Simulation summary

| Crystal | Space group | System | Method | Remark | ω_max(Γ) [1/cm] |
|---|---|---|---|---|---|
| BiSbSe3 | - | sheet, biaxially strained in plane by +0.75% | PBEsol | without LO-TO splitting | 197 |
| TiCu3Al8 | C222 | - | PET-OMat-S (machine-learned potential) | without LO-TO splitting | 387 |
| half-Heusler HfNiSi | - | -2.25% (001) biaxial strain, out-of-plane dimension fixed | PBE | without LO-TO splitting | 329 |
| Si2GeSn | Pmm2 | +1% (001) biaxial strain | PBE | without LO-TO splitting | 422 |